{"compound": "bare RuAl (110) substrate", "system": "surface Ru atom (bonded to 6 Al and 4 Ru, and to Cl and Al of the adsorbate; 0.1 Å above the adsorbate-free surface's top heavy atom) beside reacted AlMeCl2 (split into CH3AlCl (on Ru) and Cl (on Al and Ru)), at a coverage of 1.00/nm²", "method": "PBEsol ΔSCF on r2SCAN+rVV10 geometries", "remark": "its lab check passed, but had no case like this; other products may be lower", "ΔE_B(Ru 3d5/2) relative to the substrate line [eV]": 0.13}